DFT results

Compound & Space group & System & Method & Largest local d moment surviving at long times in the paramagnet [Bohr magnetons] & max. d-shell μ$_{inst}$ [Bohr magnetons] \\
\hline
LuCr4Al8 & I4/mmm & neutral Cr vacancy, 26-atom cell & PBEsol+DMFT & 1.631 & 2.554 \\